[HISS] rhombohedral intermetallic Ba2NiCu (R3m), (11-20) surface plane, film 8.6 angstroms in thickness (remark: doubtful: it includes the strain energy of another functional's geometry): surface energy = 0.5 J/m2
[hybrid DFT (HSE06)] Pb6Sn2S7Se (Pmmm), In substituting for Sn, 1 in 4 (remark: doubtful: it includes the strain energy of another functional's geometry): substitution energy = 0.2 eV
[hybrid DFT (HSE06)] Al6PAsSb4 (P1), Si substituting for P, 1 in 4: computed gap between filled and empty levels = 0.000 eV
[DFT (r2SCAN)] tetragonal cesium rubidium sulfide (Cs3RbS2) (P-4m2): lattice constant a = 5.708 Å, lattice constant c = 8.071 Å